We ran harmonic transition-state theory on RPBE//rev-vdW-DF2 on the reaction (CH3)3CN* + O* → CH3C(CH2)(CH3)N* + OH* on W(110) and found that its log10 of the forward rate constant in s⁻¹ at 200 °C, per site at unit coverages is -5.7, its log10 of the forward rate constant in s⁻¹ at 300 °C, per site at unit coverages is -2.6, its log10 of the forward rate constant in s⁻¹ at 400 °C, per site at unit coverages is -0.4 and its log10 k_b (s⁻¹ per site, unit coverages) at 300 °C is 8.0.

When an O atom (bonded to 3 In; 2.40 Å from the defect) at interstitial H (charge +1; as a hydroxyl; nearest metals In at 2.6 Å, In at 2.6 Å, In at 2.8 Å, In at 2.8 Å and In at 3.5 Å) in In2O3 in the amorphous phase is calculated with LAK on r²SCAN geometries (remark: such values missed their lab check; a learned potential made the glass), the ¹⁷O quadrupole coupling C_Q (eQV_zz/h) is 3.08 MHz.

We ran RPBE//rev-vdW-DF2 on the reaction CH3N(CH)CH3* + O* → CH3N(C)CH3* + OH* on Ru(0001) (remark: not checked against measurements) and found that its reaction energy for separately adsorbed reactants and products is -0.03 eV.

We ran DFT-r2SCAN on Cu on Ge's site in diamond-cubic Ge [Fd-3m] (charge -3) and found that its Cu-Ge bond length (4 nearest Ge atoms) is 2.28 Å.

When an H atom (neighbours Ga at 1.70 Å (which has 3 O), Ga at 1.75 Å (2 O); nearest O at 2.72 and 2.80 Å) at an O vacancy holding one H (charge 0; as H on metal; the missing O was bonded to 2 Ga and 1 Zn; nearest metals Ga at 1.6 Å, Ga at 1.9 Å, Zn at 2.5 Å, Zn at 3.0 Å and Zn at 3.3 Å) in amorphous gallium zinc oxide with an atomic Ga:Zn ratio of 1:1 is calculated with HSE06 on r²SCAN geometries (remark: not checked against measurements; a learned potential made the glass; this form is never the stable one in HSE06), the ¹H isotropic hyperfine coupling constant is 112 MHz, the principal hyperfine parameter A_ii of ¹H (smallest in magnitude) is 105 MHz, the ¹H HFCC (intermediate-magnitude principal component) is 107 MHz and the principal ¹H hyperfine coupling constant of greatest magnitude is 125 MHz.

When an In atom (bonded to 5 O; to 6 O without the defect; 2.33 Å from the defect) at an O vacancy (charge +2; the missing O was bonded to 1 In, 2 Ga and 1 Zn; nearest metals Ga at 2.2 Å, Ga at 2.2 Å, In at 2.3 Å, Zn at 2.7 Å and In at 3.3 Å) in InGaZnO4 in the amorphous phase is calculated with DFT-r2SCAN (remark: such values missed their lab check, which had only other elements; a learned potential made the glass), the QCC C_Q for In-115 is -124 MHz and the quadrupolar asymmetry is 0.80.

We ran RPBE//rev-vdW-DF2 on CH2CHCH2 on Al/Ir-terminated IrAl(110) (remark: the same calculation in rev-vdW-DF2 missed its lab check) and found that its formation energy relative to CH4(g) and H2(g) is 3.01 eV.

We ran ωB97M-V//ωB97X-D3(BJ) on gas-phase elimination of atomic hydrogen from GaH2(OH)⁺ yielding GaH(OH)⁺ (remark: not checked against measurements) and found that its energy of dissociation at 0 K is 0.14 eV.

We ran DFT-r2SCAN on W on Hf's site in HfZrO4 [Pc] (net spin 1 μB at charge -3 and 0 μB at charge -4) (remark: one charge would lose its carrier to a band) and found that its mass-weighted displacement ΔQ between charge states -3 and -4 is 7.20 amu^½ Å and its largest single-atom relaxation between charge states -3 and -4 is 0.45 Å.

We ran r²SCAN+rVV10 on the Hf(0001)/w-AlN(0001)/Hf(0001) junction in short circuit (8 cation planes thick, hcp Hf strained to fit the film, single domain) (remark: not checked against measurements) and found that its average out-of-plane polar off-centering of cations relative to anions in the bulk is 0.59 Å.

We ran PBE0-D3(BJ)//ωB97X-D3(BJ) on PbF3 → PbF2 + F (gas phase) (remark: not checked against measurements) and found that its bond dissociation energy at 0 K is 1.47 eV.

When a Si vacancy near the interface of SiO2 on 4H-SiC(11-20) (2.2 Å into the 4H-SiC from interface 2, at a site bonded to 4 C) is calculated with DFT-HSE06 (remark: one site in one model; the defect moves or rebonds away from this site; this method missed its lab check), the Fermi contact term of the C-13 hyperfine interaction on the highest-spin-density atom, charge state +1 is 116.0 MHz.

When the reaction O-H* + HfCp(NMe2)3 → O-Hf(C5H5)(NMe2)2* + HNMe2 (HfCp(NMe2)3 = (cyclopentadienyl)tris(dimethylamido)hafnium) at a full inhibitor layer of butylamine (bound by BuNH2 + OH* → C4H10N* + H2O; 4.2 per nm²) on a-HfO2 with an OH site density of 6.7 sites/nm² (1.19 nm² supercell) is calculated with HSE06-D3(BJ)//r²SCAN+rVV10 (remark: not checked against measurements; a higher saddle may lie on the way; from a constrained structure, not a true saddle; one patch of a glass that a learned potential made; the true top may be higher), the E_TS − E(separated reactants) is 2.32 eV, the reaction barrier from the adsorbed state is 3.16 eV and the transition-state energy difference between the inhibited and uninhibited surfaces (inhibited − uninhibited, each at its best site) is 4.07 eV.

We ran DFT-HSE06 on hexagonal Al5W [P6322] (remark: not checked against measurements) and found that its Fermi surface area (both spin channels included) is 12.1 Å⁻², its average Fermi velocity is 9.24 ×10⁵ m/s and its density of states at the Fermi level is 0.131 states/(eV atom).

When the etch step (*Si)SiH2(OH) + HF(g) → *SiH + SiH2F(OH)(g) (HF breaking the last Si-Si back bond) on Si(111), with one H on each top Si atom (1.15 nm² cell) is calculated with rev-vdW-DF2//r²SCAN+rVV10 (remark: r2SCAN+rVV10 missed its lab check on barriers), the energy barrier from the adsorbed state is 1.50 eV, the transition-state energy vs. reactants at infinite separation is 1.10 eV and the reverse barrier from the adsorbed products is 2.46 eV.

We ran DFT-r2SCAN on a Zn atom (neighbours O at 1.93, 1.95, 1.97 and 2.05 Å; nearest metal Ga at 2.99 Å) in amorphous In-Ga-Zn oxide (In:Ga:Zn = 1:2:1) (defect-free, quenched sample 3) (remark: not checked against measurements; a learned potential made the glass) and found that its initial-state Zn 1s core-level binding energy shift relative to the Zn average in the defect-free film is 0.00 eV.

When the elementary reaction Ru(CH3C(CH2)CH3)Cl3* → RuCl3* + CH3C(CH2)CH3* on the Al termination of RuAl(100) is calculated with RPBE//rev-vdW-DF2 (remark: only an estimate, as no saddle converged), the E_TS − E_IS, with the adsorbed reactant as initial state is 0.74 eV.

We ran CCSD(T)//ωB97X-D3(BJ) on the reaction CoI3(g) + e⁻ → CoI2⁺(g) + I⁻(g) + e⁻ (remark: not checked against measurements; some of this molecule's thresholds have a large triples correction; a ground state's spin is unsure) and found that its reaction threshold energy from thermochemistry at 0 K is 7.43 eV.

We ran DFT-r2SCAN on a Ga atom (neighbours O at 1.87, 1.91, 1.96 and 2.02 Å; H at 1.75 Å; nearest metal Ga at 2.95 Å; 1.75 Å from the defect) at an O vacancy holding one H (charge 0; as H on metal; the missing O was bonded to 3 Ga; nearest metals Ga at 1.3 Å, Ga at 1.7 Å, Ga at 2.8 Å, Ga at 3.3 Å and Ga at 3.5 Å) in amorphous gallium zinc oxide with an atomic Ga:Zn ratio of 5:1 (remark: not checked against measurements; a learned potential made the glass; this method's Ga and In couplings were 30 to 70% too small in two measured radicals; the isotropic part lacks core polarization; this form is never the stable one in HSE06) and found that its isotropic hyperfine parameter for ⁶⁹Ga is 797 MHz, its principal value of A(⁶⁹Ga) with the smallest magnitude is 767 MHz, its intermediate-magnitude principal component of the gallium-69 hyperfine interaction is 770 MHz and its principal value of A(⁶⁹Ga) with the largest magnitude is 854 MHz.

When (Y, Ta) co-doped monoclinic HfO2 (P21/c) with 3.12% Y and 3.12% Ta on the cation sites (no applied stress, one SQS realization with cell contents Hf30YTaO64) is calculated with DFT (LDA) (remark: not checked against measurements), the shortest pseudocubic lattice parameter is 5.054 Å, the intermediate pseudocubic lattice parameter is 5.147 Å and the largest pseudocubic lattice parameter is 5.216 Å.

When a Si dangling bond (backed by three Si, a model of the Pb1 centre) (charge 0; spin moment 1 μB; 1.0 Å into the Si from the interface; nearest its centre are Si at 0.0 Å, Si at 2.3 Å and Si at 2.3 Å) in a stack of compressively strained SiO2/Si(001) (1.5% biaxial) is calculated with PBEsol on HSE06 geometries (remark: atoms' shifts narrowly missed their lab check; one small model of the interface), the defect-induced initial-state ΔE_B(Si 2p) for one atom at a distance of 3.5 Å from the defect center is 0.05 eV, the defect-induced initial-state ΔE_B(Si 2p) for one atom at a distance of 3.6 Å from the defect center is 0.03 eV, the defect-induced initial-state ΔE_B(Si 2p) for one atom at a distance of 3.7 Å from the defect center is -0.01 eV, the defect-induced initial-state ΔE_B(Si 2p) for one atom at a distance of 3.8 Å from the defect center is 0.02 eV, the average initial-state Si 2p BE shift due to the defect for 3 atoms 3.9 Å from its center is -0.02 eV and the defect-induced initial-state ΔE_B(O 1s) for one atom at a distance of 4.0 Å from the defect center is -0.01 eV.

When a freestanding MgO thin film with (100) surfaces and 9 cation layers derived from the Fm-3m rocksalt structure (unpassivated) is calculated with r²SCAN+rVV10 (remark: not checked against measurements), the mean bond distance from surface O to its 5 nearest-neighbor cations is 2.10 Å and the average Bader charge of surface O_5c is -1.68 e.

We ran HSE06 on r²SCAN geometries on rhombohedral LiNbO3 [R3c] (LiNbO3-type, equibiaxial tensile strain in the (0001) plane, relaxed along the plane normal) (remark: past the first instability in r2SCAN; on a coarse k-mesh that may miss the band edges) and found that its energy gap E_g at the strain of maximum r2SCAN stress is 4.61 eV.

We ran r²SCAN+rVV10//rev-vdW-DF2 on the reaction Mo(CH2CHCH2)Cp(CO)2* → Mo(CH2CHCH2)Cp(CO)* + CO* on Mo(110) (remark: the same calculation in rev-vdW-DF2 missed its lab check; it probably has a faster way to split) and found that its E_TS − E_IS, with the adsorbed reactant as initial state is 0.42 eV and its E_TS relative to the gas-phase reactant is -5.32 eV.

When the gas-phase dissociative ionization e⁻ + In(dmae) → In + dmae⁺ (rearranged) + 2 e⁻ (dmae: 2-dimethylaminoethoxo) is calculated with PBE0-D3(BJ)//ωB97X-D3(BJ) (remark: not checked against measurements), the reaction threshold energy from thermochemistry at 0 K is 8.64 eV.

We ran DFT-r2SCAN on an O atom (bonded to 2 In and 1 Ga; 2.58 Å from the defect) at an O vacancy (charge +2; the missing O was bonded to 2 In and 2 Ga; nearest metals In at 2.2 Å, Ga at 2.4 Å, In at 2.5 Å, Ga at 2.6 Å and Ga at 3.4 Å) in amorphous indium gallium oxide with an atomic In:Ga ratio of 3:1 (remark: such values missed their lab check; a learned potential made the glass; includes a lasting rearrangement of the glass) and found that its ¹⁷O quadrupole coupling C_Q (eQV_zz/h) is 5.03 MHz and its quadrupolar asymmetry is 0.10.

We ran ωB97M-V//ωB97X-D3(BJ) on the Hf(NCO)2⁻ + NCO channel of dissociative attachment to Hf(NCO)3 in the gas phase (remark: not checked against measurements) and found that its reaction threshold energy from thermochemistry at 0 K is 3.95 eV.

When NCCHO* dissociation into HCO* and CN* on Cu(111) is calculated with rev-vdW-DF2 (remark: this method missed its lab check), the E_TS − E_IS, with the adsorbed reactant as initial state is 0.78 eV and the E_TS relative to the gas-phase reactant is 0.05 eV.

When monoclinic Hf0.5Zr0.5O2, space group P21/c, doped with gallium (6.25% of cation sites) and containing 1.56% compensating oxygen vacancies (epitaxially strained to the (111) plane of the polar phase at +2% biaxial strain, in its own lowest-energy orientation, single Hf15Zr15Ga2O63 SQS) is calculated with DFT-r2SCAN (remark: not checked against measurements), the ΔE vs. polar Pca21 film is -1.7 meV per formula unit.

When the aqueous cleavage of the Si-O bond of SiF3-OSi(OH)2F (a cluster model of SiO2) by HF with H3O⁺ (3 further explicit waters, etchant at 1 mol/L, its parts already together, an alternative to the lowest path found, associative path) is calculated with ωB97M-V/SMD//B3LYP-D4 (remark: this method missed its lab check), the ΔG‡ at 25 °C (maximum rise in G from the reactants or any prior minimum) is 41.1 kJ/mol.

When the surface reaction TiF2_ads → TiF_ads + F_ads on TiN(100), N/Ti termination is calculated with r²SCAN+rVV10//rev-vdW-DF2 (remark: the same calculation in rev-vdW-DF2 missed its lab check), the E_TS − E_IS, with the adsorbed reactant as initial state is 1.68 eV.

We ran B2GP-PLYP-D3(BJ)//ωB97X-D3(BJ) on the gas-phase dissociative electron attachment e⁻ + Mo(MeCp)(CO) → Mo(MeCp)⁻ + CO (remark: not checked against measurements; a ground state's spin is unsure; spin-contaminated) and found that its reaction threshold energy from thermochemistry at 0 K is 1.69 eV.